* GeO2 (amorphous), one He atom, at one cell's bottleneck, in a ring of 8 Ge and 8 O atoms, centred 2.24 Å from the nearest atom of the undisturbed glass, closest contact He to O 2.38 Å: PBE0-D3(BJ) on r2SCAN+rVV10 geometries (remark: not checked against measurements; a learned potential made the glass) Ea for permeation (highest transition state on the easiest route through the glass vs. the free gas) 0.16 eV, Ea for diffusion (highest transition state on the easiest route through the glass vs. the most stable site) 0.21 eV
* non-crystalline SiO2 of normal mass density from a bond-switching simulation, one Xe atom, at one cell's bottleneck, in a ring of 7 Si and 7 O atoms, centred 2.19 Å from the nearest atom of the undisturbed glass, closest contact Xe to O 2.77 Å: PBE0-D3(BJ) on r2SCAN+rVV10 geometries (remark: not checked against measurements; the glass is a bond-switching model) Ea for permeation (highest transition state on the easiest route through the glass vs. the free gas) 3.11 eV, Ea for diffusion (highest transition state on the easiest route through the glass vs. the most stable site) 3.49 eV
* amorphous Zr2Al2O7, one Ne atom, at one cell's bottleneck, in a ring of 4 Al, 1 Zr and 5 O atoms, centred 0.91 Å from the nearest atom of the undisturbed glass, closest contact Ne to O 2.24 Å: r2SCAN on r2SCAN+rVV10 geometries (remark: not checked against measurements; a learned potential made the glass; bonds of the glass change) Ea for permeation (highest transition state on the easiest route through the glass vs. the free gas) 3.33 eV, Ea for diffusion (highest transition state on the easiest route through the glass vs. the most stable site) 3.06 eV
* MgSiO3 (amorphous), one Kr atom, at one cell's bottleneck, in a ring of 3 Mg, 3 Si and 6 O atoms, centred 1.19 Å from the nearest atom of the undisturbed glass, closest contact Kr to Mg 2.59 Å: rev-vdW-DF2 on r2SCAN+rVV10 geometries (remark: not checked against measurements; a learned potential made the glass; bonds of the glass change; a lower path may be missing) Ea for permeation (highest transition state on the easiest route through the glass vs. the free gas) 4.32 eV, Ea for diffusion (highest transition state on the easiest route through the glass vs. the most stable site) 3.85 eV
* TiSi2O6 (amorphous), one CO2 molecule, at one cell's bottleneck, in a ring of 3 Ti, 5 Si and 8 O atoms, centred 2.22 Å from the nearest atom of the undisturbed glass, closest contact O to O 2.50 Å: r2SCAN+rVV10 (remark: not checked against measurements; a learned potential made the glass; bonds of the glass change; for the intact gas, which may also react with the glass; counted from a lower form of the glass) Ea for permeation (highest transition state on the easiest route through the glass vs. the free gas) 1.10 eV, Ea for diffusion (highest transition state on the easiest route through the glass vs. the most stable site) 1.48 eV, ZPE correction to the activation energy of permeation 0.05 eV
* As2Se3 (amorphous), one CH4 molecule, bottleneck geometry for a single cell: centre to nearest atom of the empty glass 1.76 Å, shortest guest–glass separation H···As 2.49 Å: r2SCAN on r2SCAN+rVV10 geometries (remark: not checked against measurements; a learned potential made the glass; one of the path's saddles is unconfirmed, so the barrier may be too low; a lower path may be missing) Ea for permeation (highest transition state on the easiest route through the glass vs. the free gas) 1.39 eV, Ea for diffusion (highest transition state on the easiest route through the glass vs. the most stable site) 1.16 eV
* amorphous Si44O66 (SiOₓ, x = 1.5), one HF molecule, at one cell's bottleneck, in a ring of 7 Si and 5 O atoms, centred 2.05 Å from the nearest atom of the undisturbed glass, closest contact H to O 1.43 Å: PBE0-D3(BJ) on r2SCAN+rVV10 geometries (remark: not checked against measurements; the glass is a bond-switching model) Ea for permeation (highest transition state on the easiest route through the glass vs. the free gas) 0.32 eV, Ea for diffusion (highest transition state on the easiest route through the glass vs. the most stable site) 0.76 eV
* Y2Si2O7 (amorphous), one Kr atom, at one cell's bottleneck, in a ring of 2 Y, 5 Si and 7 O atoms, centred 1.41 Å from the nearest atom of the undisturbed glass, closest contact Kr to O 2.57 Å: r2SCAN on r2SCAN+rVV10 geometries (remark: not checked against measurements; a learned potential made the glass; bonds of the glass change; a lower path may be missing) Ea for permeation (highest transition state on the easiest route through the glass vs. the free gas) 4.33 eV, Ea for diffusion (highest transition state on the easiest route through the glass vs. the most stable site) 3.13 eV
* Y2O3 (amorphous), one N2 molecule, at one cell's bottleneck, in a ring of 4 Y and 4 O atoms, centred 1.33 Å from the nearest atom of the undisturbed glass, closest contact N to O 2.00 Å: r2SCAN on r2SCAN+rVV10 geometries (remark: not checked against measurements; a learned potential made the glass; bonds of the glass change; the gas is partly an ion, which semilocal DFT favours; a lower path may be missing) Ea for permeation (highest transition state on the easiest route through the glass vs. the free gas) 3.89 eV
* TiO2 (amorphous), one N2 molecule, bottleneck geometry for a single cell: centre to nearest atom of the empty glass 1.57 Å, shortest guest–glass separation N···O 2.17 Å: rev-vdW-DF2 on r2SCAN+rVV10 geometries (remark: not checked against measurements; a learned potential made the glass; bonds of the glass change; the gas only turns or shifts at the saddle; the barrier is only a lower bound for its path; a lower path may be missing) Ea for permeation (highest transition state on the easiest route through the glass vs. the free gas) 4.28 eV, Ea for diffusion (highest transition state on the easiest route through the glass vs. the most stable site) 3.31 eV
* amorphous GeSe2, one CH4 molecule, at one cell's bottleneck, centred 2.5 Å from the nearest atom of the undisturbed glass, closest contact H to Se 2.51 Å: r2SCAN+rVV10 (remark: not checked against measurements; a learned potential made the glass) Ea for permeation (highest transition state on the easiest route through the glass vs. the free gas) 0.88 eV, Ea for diffusion (highest transition state on the easiest route through the glass vs. the most stable site) 1.17 eV, ZPE correction to the activation energy of permeation 0.08 eV
* a-SiC:H (42 at.% H, Si40C44H60), one He atom, at one cell's bottleneck, in a ring of 13 Si and 13 C atoms, centred 1.23 Å from the nearest atom of the undisturbed glass, closest contact He to H 1.78 Å: r2SCAN on r2SCAN+rVV10 geometries (remark: not checked against measurements; the glass is a bond-switching model) Ea for permeation (highest transition state on the easiest route through the glass vs. the free gas) 0.64 eV, Ea for diffusion (highest transition state on the easiest route through the glass vs. the most stable site) 0.61 eV